Q: What does DFT (r2SCAN) give for the Si-N pair (Si on Cu's site and interstitial N) in Cu [Fm-3m] (108-site supercell, 3.30 Å apart, sharing 3 host neighbours, N beside 6 Cu)?
A: The minimum N-Cu distance is 1.90 angstrom.